Compound, Case, Method, Remark, "Core-level Ge 3d5/2 binding-energy shift (relative to Ge bonded to 2 H in gaseous GeH2, after adding the adsorbate-free surface's work function) [eV]"
uncovered (111) face of copper, "Ge atom (bonded to 2 H, and to 3 Cu of the surface) of intact adsorbed GeH2, 1.14 nm⁻² coverage", PBEsol ΔSCF on r2SCAN+rVV10 geometries, "not checked against measurements; a 3p hole stands in for the 3d one; at best metastable, as a reacted form is lower", -3.97